Calculated properties

| formula | symmetry | method | calculated least direct gap [eV] |
|---|---|---|---|
| HgInGaSe2 | P3m1 | DFT-HSE06 | 1.45 |
| high-temperature monoclinic bismuth(III) phosphate | - | DFT-HSE06 | 5.58 |